{"formula": "surface reaction CH3CH(CH3)OH_ads → CH3CH(CH3)O_ads + H_ads on single-crystal Ru(0001)", "xc": "r2SCAN+rVV10//rev-vdW-DF2", "remark": "not checked against measurements", "energy change of the surface reaction, each species adsorbed on its own [eV]": -0.89}